{"formula": "dissociation of adsorbed MoOF4 into adsorbed MoF4 and O on Mo(111)", "xc": "rev-vdW-DF2", "remark": "it probably has a faster way to split; a reactant or product has no intact minimum; further bonds break past the saddle", "transition-state Mo–O bond length for the bond being broken [angstrom]": 2.81, "magnitude of the imaginary frequency at the transition state in the rigid-slab approximation [cm^-1]": 219, "net charge on the adsorbate at the saddle point (Bader partitioning) [e]": -2.30, "ZPE correction to the forward barrier [eV]": -0.04}
{"formula": "dissociation of adsorbed MoO(NH) into adsorbed Mo(NH) and O on Mo/N-terminated β-Mo2N(001)", "xc": "rev-vdW-DF2", "remark": "the saddle has no imaginary mode on a rigid slab", "transition-state Mo–O bond length for the bond being broken [angstrom]": 2.62, "net charge on the adsorbate at the saddle point (Bader partitioning) [e]": -1.25, "ZPE correction to the forward barrier [eV]": -0.04}
{"formula": "MoOI4* → MoI4* + O* on the Si-terminated tetragonal MoSi2(112) surface", "xc": "rev-vdW-DF2", "remark": "an earlier saddle may be higher", "transition-state Mo–O bond length for the bond being broken [angstrom]": 2.58, "magnitude of the imaginary frequency at the transition state in the rigid-slab approximation [cm^-1]": 5, "net charge on the adsorbate at the saddle point (Bader partitioning) [e]": -2.12, "ZPE correction to the forward barrier [eV]": -0.01}
{"formula": "O atom transfer from adsorbed MoOI3 to the Si-terminated Mo3Si(110) surface, leaving MoI3*", "xc": "rev-vdW-DF2", "transition-state Mo–O bond length for the bond being broken [angstrom]": 2.77, "magnitude of the imaginary frequency at the transition state in the rigid-slab approximation [cm^-1]": 186, "net charge on the adsorbate at the saddle point (Bader partitioning) [e]": -1.72, "ZPE correction to the forward barrier [eV]": -0.03}
{"formula": "O atom transfer from adsorbed MoOCl to the Si-terminated Mo5Si3(110) surface, leaving MoCl*", "xc": "rev-vdW-DF2", "remark": "the saddle has no imaginary mode on a rigid slab", "transition-state Mo–O bond length for the bond being broken [angstrom]": 3.36, "net charge on the adsorbate at the saddle point (Bader partitioning) [e]": -0.96, "ZPE correction to the forward barrier [eV]": -0.01}